- FrFeF6 in R-3: r²SCAN (remark: doubtful) hole eff. mass (directional harmonic avg.) 8.382 m_0
- monoclinic MgCd3S2Te2 in Pm, No. 6: PBEsol hole eff. mass (directional harmonic avg.) 0.250 m_0, Hill-averaged shear modulus GH 14.37 GPa, modulus of elasticity (Hill average) 39.16 GPa, isotropic Poisson ratio (VRH) 0.362, vL (polycrystal) 3.677 km/s
- tetragonal CaMgS2 in P4/mmm, No. 123: r²SCAN hole eff. mass (directional harmonic avg.) 0.497 m_0
- tetragonal MgGeN2 in I-42d, No. 122: v2-sregTM hole eff. mass (directional harmonic avg.) 0.575 m_0
- tetragonal Sr3CaCl8 in I4/mmm, No. 139: PBEsol (remark: doubtful) hole eff. mass (directional harmonic avg.) 0.986 m_0
- rhombohedral Ag2CaGeCl6 in R3, No. 146: revTPSS (remark: doubtful) hole eff. mass (directional harmonic avg.) 2.024 m_0
- tetragonal Al3BN2P2 in P-4m2, No. 115: r2SCAN+rVV10 (remark: doubtful) hole eff. mass (directional harmonic avg.) 0.433 m_0
- KSnSe3 in P-1: r2SCAN+D3(BJ) hole eff. mass (directional harmonic avg.) 1.167 m_0
- tetragonal InAl2P2Sb in I-4m2, No. 119: LDA hole eff. mass (directional harmonic avg.) 0.212 m_0, Hill-averaged shear modulus GH 37.75 GPa, modulus of elasticity (Hill average) 96.06 GPa, elastic stiffness c11 129.1 GPa, elastic stiffness c12 29.36 GPa
- orthorhombic Y4S3O4 in Amm2, No. 38: optB88-vdW hole eff. mass (directional harmonic avg.) 0.919 m_0
- CsAgH3 in I4/mmm: r²SCAN hole eff. mass (directional harmonic avg.) 0.608 m_0, Hill-averaged shear modulus GH 7.58 GPa, modulus of elasticity (Hill average) 19.12 GPa, elastic stiffness c11 25.78 GPa, elastic stiffness c12 1.93 GPa
- tetragonal Cu2InGaS4 in I-42m, No. 121: r²SCAN hole eff. mass (directional harmonic avg.) 0.358 m_0
- cubic MgCdAl4O8 in F-43m, No. 216: mBEEF (remark: doubtful) hole eff. mass (directional harmonic avg.) 1.125 m_0
- trigonal BaTiV2O8 in P-3m1, No. 164: r2SCAN+rVV10 (remark: doubtful) hole eff. mass (directional harmonic avg.) 2.146 m_0
- OsRuP4 in P2/m: PBEsol hole eff. mass (directional harmonic avg.) 0.372 m_0, Hill-averaged shear modulus GH 155.9 GPa, modulus of elasticity (Hill average) 377.8 GPa, isotropic Poisson ratio (VRH) 0.212, vL (polycrystal) 7.323 km/s
- tetragonal Rb2CdO2 in I4/mmm, No. 139: PBEsol hole eff. mass (directional harmonic avg.) 1.944 m_0, Hill-averaged shear modulus GH 11.89 GPa, modulus of elasticity (Hill average) 31.27 GPa, elastic stiffness c11 36.48 GPa, elastic stiffness c12 16.36 GPa
- rhombohedral Te2As2S in R-3m, No. 166: r2SCAN+D4 (remark: doubtful) hole eff. mass (directional harmonic avg.) 0.311 m_0
- Cs2Li3At5 in C2/m: optB88-vdW hole eff. mass (directional harmonic avg.) 0.760 m_0
- orthorhombic Rb2PdOSe in Imm2, No. 44: r2SCAN+D3(BJ)-ATM hole eff. mass (directional harmonic avg.) 1.438 m_0
- monoclinic MgZn5S2Se2Te2 in C2, No. 5: PBEsol hole eff. mass (directional harmonic avg.) 0.270 m_0, Hill-averaged shear modulus GH 25.28 GPa, modulus of elasticity (Hill average) 66.44 GPa, highest Γ-point phonon frequency of the simulation cell 327.7 cm⁻¹, mixing enthalpy with respect to Imm2 Mg3SSeTe and Imm2 Zn3SSeTe -7.573 meV per atom, isotropic Poisson ratio (VRH) 0.314
- tetragonal Na4H3F in I4/mmm, No. 139: r²SCAN hole eff. mass (directional harmonic avg.) 1.527 m_0
- trigonal RbYSnBr6 in P312, No. 149: PBEsol hole eff. mass (directional harmonic avg.) 4.061 m_0, Hill-averaged shear modulus GH 3.46 GPa, modulus of elasticity (Hill average) 9.36 GPa, elastic stiffness c11 22.80 GPa, elastic stiffness c12 16.08 GPa
- tetragonal Sr2Ca2As2S in I4/mmm, No. 139: r²SCAN hole eff. mass (directional harmonic avg.) 0.451 m_0
- tetragonal Zn4SeTe3 in I-42m, No. 121: HLE16 hole eff. mass (directional harmonic avg.) 0.347 m_0